DFT results

Within BLYP, OSZn$_2$ [P$\bar{4}$m2] is found to have a ZnO–ZnS mixing energy (F$\bar{4}$3m endmembers as reference) of 117.1 meV/atom, a VRH Poisson's ratio of 0.330, a longitudinal wave speed c$_L$ in a polycrystal of 5.346 km s⁻¹, a S-wave velocity of the polycrystalline material of 2.691 km s⁻¹ and a Debye characteristic temperature from elastic data of 351.1 K.